Formula & Symmetry & Case & Method & Remark & Result \\
\hline
Pd2Al & Pnma & r2SCAN structure, axes b < a < c & LAK & - & ballistic conductance per area (across the (001) plane) 0.647 ×10¹⁵ S/m²; ballistic conductance per area (across the (100) plane) 0.481 ×10¹⁵ S/m²; ballistic conductance per area (across the (010) plane) 0.622 ×10¹⁵ S/m²; ballistic conductance per area (across the (110) plane) 0.581 ×10¹⁵ S/m²; ballistic conductance per area (across the (101) plane) 0.525 ×10¹⁵ S/m²; ballistic conductance per area (across the (011) plane) 0.664 ×10¹⁵ S/m² \\
an isolated pair of neutral S and Pt atoms & - & lowest electronic state found, relative to the separate atoms & scalar-relativistic PBE0 & not checked against measurements; lacks spin-orbit coupling, which matters here & interaction energy (1.6 Å apart) 1.611 eV; interaction energy (1.8 Å apart) -3.073 eV; interaction energy (2 Å apart) -4.218 eV \\